DFT results

Within DFT (PBE), a Fe-on-Ni substitution (FeNi) in TiNiCuZn (P4mm, #99) (25% Fe-doped) is found to have a density of states N(E) averaged over approximately EF ± 0.4 eV of 0.750 states/eV per atom. A neutral Al vacancy (VAl) (next to 10 Al and 2 Zn) in Zn2Al5 (C2/m, #12) (35-atom simulation cell) was studied in DFT (PBEsol), where its density of states N(E) averaged over approximately EF ± 0.4 eV equals 0.385 states/eV per atom. A neutral Cu vacancy (8-fold site) in CaCu5 (P6/mmm) (36-atom cell) was studied in DFT (PBE), where its density of states N(E) averaged over approximately EF ± 0.4 eV equals 0.394 states/eV per atom. ordered TiVSi1.5Ge0.5 (Fmm2, #42) was studied in DFT (PBE), where its density of states N(E) averaged over approximately EF ± 0.4 eV equals 0.642 states/eV per atom. Within rSCAN, an O-on-N substitution (ON) (next to 4 Hf and 2 Ti) in HfTi2N3 (I4/mmm, #139) (1 out of 15) is found to have a density of states N(E) averaged over approximately EF ± 0.4 eV of 0.381 states/eV per atom. Within DFT-LDA, a neutral H interstitial (H_i) in hcp rhodium (P63/mmc, #194) (36-atom simulation cell) is found to have a density of states N(E) averaged over approximately EF ± 0.4 eV of 1.667 states/eV per atom. LaPtIn (P-62m) was studied in WC, where its density of states N(E) averaged over approximately EF ± 0.4 eV equals 0.662 states/eV per atom. Within optB86b-vdW, a neutral Ta vacancy (VTa) (site 2 of 2) in Ta4MnS8 (P63/mmc, #194) (26-atom simulation cell) (remark: doubtful) is found to have a density of states N(E) averaged over approximately EF ± 0.4 eV of 0.422 states/eV per atom and a spin polarization P close to the Fermi level of 22.31 %.